Task: estimate the PBE0-D3(BJ)//ωB97X-D3(BJ) result for the gas-phase dissociative electron attachment e⁻ + Zn(OH)(dmap) → Zn(OH) + dmap⁻ (dmap: 1-dimethylamino-2-propoxo) (remark: not checked against measurements).
Answer: thermochemical threshold energy at 0 K 2.35 eV

Task: estimate the scalar-relativistic ωB97M-V result for a neutral N atom interacting with a neutral Re atom in vacuum (lowest state found, referenced to the free atoms) (remark: not checked against measurements; lacks spin-orbit coupling, which matters here).
Answer: interaction energy (0.8 Å apart) 134.7 eV, interaction energy (0.9 Å apart) 74.93 eV, interaction energy (1 Å apart) 40.59 eV, interaction energy (1.1 Å apart) 20.57 eV, interaction energy (1.2 Å apart) 8.603 eV and interaction energy (1.3 Å apart) 1.462 eV

Task: estimate the r²SCAN result for an O atom (neighbours Ga at 1.86 Å (which has 4 O), Zn at 1.96 Å (4 O), In at 2.22 Å (6 O), In at 2.41 Å (6 O)) in amorphous In-Ga-Zn oxide (In:Ga:Zn = 5:1:3) (defect-free, quenched sample 4) (remark: not checked against measurements; a learned potential made the glass).
Answer: initial-state O 1s binding-energy shift (relative to its element's mean in the defect-free film) 0.02 eV

Task: estimate the HISS + transition-state theory with r²SCAN prefactors result for interstitial H in amorphous In-Ga-Zn-O with an In:Ga:Zn atomic ratio of 1:4:1 (174-atom supercell, sample 2) (remark: a learned potential made the glass; the activation energy is too high, to judge by measurements).
Answer: log10 of the defect's diffusivity in cm²/s (charge +1, at 100 °C) -22.3, log10 of the defect's diffusivity in cm²/s (charge +1, at 200 °C) -18.0, log10 of the defect's diffusivity in cm²/s (charge +1, at 300 °C) -15.2 and log10 of the defect's diffusivity in cm²/s (charge +1, at 400 °C) -13.2